| Crystal | Space group | System | Theory | Remark | Result | measured |
|---|---|---|---|---|---|---|
| monoclinic Ta₂Ge₃ | C2/m, #12 | - | r²SCAN | - | theoretical density 11.68 g/cc; average distance from each atom to its closest neighbor 2.659 Å; a 9.276 Å; cell parameter along the b axis 3.625 Å; c lattice constant 6.538 Å; cell angle beta (conventional cell) 131.4 ° | - |
| orthorhombic PdPtSi₂ | Pmc2₁, #26 | - | r²SCAN | - | theoretical density 9.948 g/cc; average distance from each atom to its closest neighbor 2.426 Å; a 3.542 Å; cell parameter along the b axis 6.044 Å; c lattice constant 5.577 Å; average of the 10 shortest interatomic distances from the Pd site 2.670 Å | - |
| tetragonal Y₄ZrN₅ | I4/m, #87 | - | r²SCAN | - | theoretical density 6.130 g/cc; average distance from each atom to its closest neighbor 2.355 Å; a 7.621 Å; c lattice constant 4.822 Å; average of the 6 shortest interatomic distances from the Zr site 2.340 Å | - |
| BaAuSn | P63/mmc | - | GGA-PBEsol | - | theoretical density 8.161 g/cc; average distance from each atom to its closest neighbor 3.017 Å; a 4.694 Å; c lattice constant 9.663 Å; minimum distance from Au to any other atom 2.710 Å | - |
| triclinic C₅₀H₄₈N₆Se₂ | P1̄, #2 | - | rVV10 | - | theoretical density 1.421 g/cc; average distance from each atom to its closest neighbor 1.157 Å; a 9.447 Å; cell parameter along the b axis 10.69 Å; c lattice constant 11.40 Å; average Se-site bond length (first coordination sphere) 1.835 Å | - |
| cubic Nb₈Ti₃AlMo₄ | Pm3̄m, #221 | - | r²SCAN | - | theoretical density 7.953 g/cc; average distance from each atom to its closest neighbor 2.789 Å; a 6.471 Å; average of the 8 shortest interatomic distances from the Ti site 2.793 Å | - |
| monoclinic V₈CrMn | C2/m, #12 | - | r²SCAN | - | theoretical density 6.737 g/cc; average distance from each atom to its closest neighbor 2.469 Å; a 11.86 Å; cell parameter along the b axis 4.053 Å; c lattice constant 5.333 Å; cell angle beta (conventional cell) 98.45 ° | - |
| monoclinic Au₆Si₂O₇ | P2/c, #13 | - | r²SCAN | - | theoretical density 10.53 g/cc; average distance from each atom to its closest neighbor 1.860 Å; a 8.483 Å; cell parameter along the b axis 5.441 Å; c lattice constant 10.38 Å; cell angle beta (conventional cell) 117.2 ° | - |
| hexagonal BaIn₂ | P6/mmm, #191 | - | GGA-PBEsol | - | theoretical density 6.315 g/cc; average distance from each atom to its closest neighbor 3.180 Å; a 5.110 Å; average of the 3 shortest interatomic distances from the In site 2.950 Å | - |
| monoclinic Al₃RhCo₄Ir₄ | P2/m, #10 | - | r²SCAN | - | theoretical density 12.48 g/cc; average distance from each atom to its closest neighbor 2.520 Å; a 5.152 Å; cell parameter along the b axis 4.032 Å; c lattice constant 7.807 Å; cell angle beta (conventional cell) 102.9 ° | - |
| tetragonal Ca₅PdCu₄ | P4/mmm, #123 | - | r²SCAN | - | theoretical density 4.237 g/cc; average distance from each atom to its closest neighbor 3.050 Å; a 3.541 Å; c lattice constant 17.54 Å; average Cu-site bond length (first coordination sphere) 3.190 Å | - |
| tetragonal yttrium oxytelluride | I4/mmm, #139 | - | GGA-PBEsol | - | theoretical density 6.022 g/cc; average distance from each atom to its closest neighbor 2.458 Å; a 3.888 Å; c lattice constant 12.31 Å; average of the 4 shortest interatomic distances from the Y site 2.223 Å | - |
| Y3VCo8 | R3m | - | GGA-PBEsol | doubtful | theoretical density 7.886 g/cc; average distance from each atom to its closest neighbor 2.548 Å; a 4.893 Å; c lattice constant 24.05 Å; average of the 16 shortest interatomic distances from the V site 2.865 Å | - |
| CoPd2Ni5 | Cmmm | - | GGA-PBEsol | - | theoretical density 10.18 g/cc; average distance from each atom to its closest neighbor 2.527 Å; a 5.079 Å; cell parameter along the b axis 7.150 Å; c lattice constant 5.077 Å; average of the 12 shortest interatomic distances from the Pd site 2.535 Å | - |
| Ra2LaOsO6 | Fm-3m | +2% biaxial strain in the (001) plane | r²SCAN | - | theoretical density 8.651 g/cc; average distance from each atom to its closest neighbor 2.244 Å; minimum distance from Os to its nearest neighbors 1.971 Å; longest Os bond length in the first coordination shell 2.005 Å; lattice strain perpendicular to the (001) planes -1.079 % | - |
| rhombohedral MnNiTe | R3m, #160 | - | GGA-PBEsol | - | theoretical density 7.822 g/cc; average distance from each atom to its closest neighbor 2.543 Å; a 4.157 Å; c lattice constant 10.27 Å; average of the 8 shortest interatomic distances from the Ni site 2.553 Å | - |
| hexagonal carbon dioxide | P6₂22, #180 | - | HSE | - | theoretical density 3.071 g/cc; average distance from each atom to its closest neighbor 1.377 Å; a 4.233 Å; c lattice constant 4.601 Å; average of the 4 shortest interatomic distances from the C site 1.377 Å | CO2 (solid, Pa-3): density = 1582 kg/m³ (183 K) |
| trigonal ZrW₂PtS₈ | P3m1, #156 | - | r²SCAN+rVV10 | - | theoretical density 6.484 g/cc; average distance from each atom to its closest neighbor 2.446 Å; a 3.434 Å; c lattice constant 22.83 Å; average of the 6 shortest interatomic distances from the W site 2.449 Å | - |
| rhombohedral Co₃Ge₂Te₂ | R3̄m, #166 | - | GGA-PBEsol | - | theoretical density 8.467 g/cc; average distance from each atom to its closest neighbor 2.506 Å; a 5.202 Å; c lattice constant 14.49 Å; average of the 3 shortest interatomic distances from the Te site 2.419 Å | - |
| orthorhombic YAlGaN₃ | Imm2, #44 | - | r²SCAN | - | theoretical density 5.750 g/cc; average distance from each atom to its closest neighbor 2.084 Å; a 3.076 Å; cell parameter along the b axis 4.605 Å; c lattice constant 9.281 Å; average of the 6 shortest interatomic distances from the Al site 2.148 Å | - |
| monoclinic LaAlSe₂ | Cm, #8 | - | GGA-PBEsol | - | theoretical density 5.617 g/cc; average distance from each atom to its closest neighbor 2.632 Å; a 8.262 Å; cell parameter along the b axis 8.418 Å; c lattice constant 5.884 Å; cell angle beta (conventional cell) 110.7 ° | - |
| trigonal SnTiMoS₆ | P3m1, #156 | - | r²SCAN+rVV10 | - | theoretical density 4.187 g/cc; average distance from each atom to its closest neighbor 2.467 Å; a 3.450 Å; c lattice constant 17.50 Å; average of the 6 shortest interatomic distances from the Ti site 2.430 Å | - |
| V2Sn3S2Se8 | P3m1 | - | r²SCAN+rVV10 | - | theoretical density 5.426 g/cc; average distance from each atom to its closest neighbor 2.599 Å; a 3.681 Å; c lattice constant 30.10 Å; average of the 6 shortest interatomic distances from the V site 2.530 Å | - |
| cubic CoPt₇ | Fm3̄m, #225 | spins antiparallel between neighbouring (111) planes | GGA-PBEsol | - | theoretical density 20.27 g/cc; average distance from each atom to its closest neighbor 2.742 Å | - |
| tetragonal Pb₂ZrHfO₆ | P4mm, #99 | - | GGA-PBEsol | - | theoretical density 9.115 g/cc; average distance from each atom to its closest neighbor 2.134 Å; a 4.107 Å; c lattice constant 8.425 Å; average Hf-site bond length (first coordination sphere) 1.969 Å | - |
| orthorhombic Nb₃Co₄Ge₄ | Immm, #71 | - | r²SCAN | - | theoretical density 8.827 g/cc; average distance from each atom to its closest neighbor 2.421 Å; a 3.765 Å; cell parameter along the b axis 6.473 Å; c lattice constant 12.43 Å; average Nb-site bond length (first coordination sphere) 2.749 Å | - |
| monoclinic BeHgZn₈Se₆Te₄ | C2, #5 | - | HSE | - | theoretical density 5.653 g/cc; average distance from each atom to its closest neighbor 2.477 Å; a 5.887 Å; cell parameter along the b axis 29.11 Å; c lattice constant 5.886 Å; cell angle beta (conventional cell) 90.18 ° | - |
| trigonal PdNi₆Si₄ | P3m1, #156 | - | r²SCAN | - | theoretical density 7.193 g/cc; average distance from each atom to its closest neighbor 2.307 Å; a 3.845 Å; c lattice constant 10.29 Å; average Si-site bond length (first coordination sphere) 2.453 Å | - |
| orthorhombic WCu₆Ti₅ | Cmmm, #65 | - | r²SCAN | - | theoretical density 7.877 g/cc; average distance from each atom to its closest neighbor 2.530 Å; a 4.273 Å; cell parameter along the b axis 12.83 Å; c lattice constant 6.188 Å; average of the 8 shortest interatomic distances from the Cu site 2.636 Å | - |
| tetragonal BaSr₄Y₄ | I4/mmm, #139 | - | GGA-PBEsol | - | theoretical density 3.926 g/cc; average distance from each atom to its closest neighbor 3.743 Å; a 11.49 Å; c lattice constant 5.403 Å; average of the 12 shortest interatomic distances from the Y site 3.810 Å | - |
| monoclinic LaBiH₂I₄ | C2/m, #12 | - | rVV10 | - | theoretical density 6.024 g/cc; average distance from each atom to its closest neighbor 2.829 Å; a 32.05 Å; cell parameter along the b axis 4.183 Å; c lattice constant 7.241 Å; cell angle beta (conventional cell) 103.1 ° | - |
| Sr2CoPd3Ga4 | P-4m2 | - | r²SCAN | - | theoretical density 7.041 g/cc; average distance from each atom to its closest neighbor 2.675 Å; a 4.456 Å; c lattice constant 9.888 Å; average of the 4 shortest interatomic distances from the Co site 2.487 Å | - |